HgNa2S3SeSi [#8] by r2SCAN meta-GGA (remark: doubtful) => hole effective mass m_h* harmonically averaged over directions 1.160 m0
Hf4N2O5 [#108] by r²SCAN+D3(BJ)-ATM => hole effective mass m_h* harmonically averaged over directions 1.754 m0